{"compound": "rearranged form of bare β-Si3N4(0001), after replacing 2 N by 3 O at 4.0 places per nm²", "system": "1.50 nm^2 surface supercell", "method": "r2SCAN+rVV10", "remark": "a rebuilt layer, which a real surface needn't reach; from a provisional projection", "initial-state average ICOHP of the back bonds to N left unbroken, for surface Si that gains 1 added O neighbors [eV]": -7.75, "average Si-N back-bond ICOHP after surface modification (unbroken bonds, surface Si with 1 added O) [eV]": -8.15}
{"compound": "(0001) surface of GaN, three quarters of its topmost gallium atoms capped by OH and the remainder by H2O, after exchanging 1.0 OH per square nanometer for fluorine", "system": "1.05 nm^2 surface supercell", "method": "r2SCAN+rVV10", "remark": "from a provisional projection; the polar slab has an unscreened field; the starting surface has a lower form", "initial-state average ICOHP of the back bonds to N left unbroken, for surface Ga that gains 1 added F neighbors [eV]": -5.59, "average Ga-N back-bond ICOHP after surface modification (unbroken bonds, surface Ga with 1 added F) [eV]": -5.79}
{"compound": "H-covered AlN(10-10) at a coverage of 19.4 H atoms/nm², starting from the clean surface", "system": "0.93 nm^2 surface supercell", "method": "r2SCAN+rVV10", "remark": "a rebuilt layer, which a real surface needn't reach; from a provisional projection", "mean Al–N back-bond ICOHP on the unmodified surface (bonds that stay intact, surface Al later lifted and bonded to 3 added H) [eV]": -7.38, "mean ICOHP per surviving Al–N back bond on the modified surface (lifted surface Al bonded to 3 of the added H atoms) [eV]": -5.66}
{"compound": "O-covered TiN(100) at a coverage of 16.8 O atoms/nm², starting from the clean surface", "system": "0.71 nm^2 surface supercell", "method": "r2SCAN+rVV10", "remark": "a rebuilt layer, which a real surface needn't reach; from a provisional projection; the slab may be too thin", "initial-state average ICOHP of the back bonds to N left unbroken, for surface Ti that gains 1 added O neighbors [eV]": -3.11, "average Ti-N back-bond ICOHP after surface modification (unbroken bonds, surface Ti with 1 added O) [eV]": -3.23}